Simulation summary

At the HISS level, Sc on Ga's site next to a vacancy of Ga in wurtzite GaN (space group P63mc) (net spin 2 μB at charge -1 and 1 μB at charge -2) (remark: this method missed its lab check) shows a (−2/−1) level relative to the valence band maximum of 2.25 eV and a (−2/−1) level's depth below the conduction band minimum of 1.81 eV. According to ωB97M(2)//PBE0-D3(BJ), the gas-phase reaction Ga(CH2Ph)Cl2 → GaCl2 + CH2Ph (remark: not checked against measurements) has a bond dissociation enthalpy at 298 K of 266.7 kJ/mol. According to RPBE//r2SCAN+rVV10, the reaction 1/2 Cl2(g) → Cl(surface) on copper (111) surface, bare before adsorption, with 1.5 × 10¹⁴ Cl atoms/cm² adsorbed (0.66 nm² cell) (remark: r2SCAN+rVV10 missed its lab check) has a coverage-averaged reaction energy, 0 → this coverage of -1.46 eV. At the r²SCAN level, a Zn atom (bonded to 5 O; 2.60 Å from the defect) at interstitial H (charge +1; as a hydroxyl; nearest metals In at 2.4 Å, Zn at 2.5 Å, Zn at 2.6 Å, In at 2.6 Å and Ga at 2.7 Å) in InGaZnO4 with an amorphous structure (remark: such values missed their lab check; a learned potential made the glass) shows a ⁶⁷Zn NQCC (C_Q) of 27.1 MHz and an EFG tensor asymmetry of 0.30.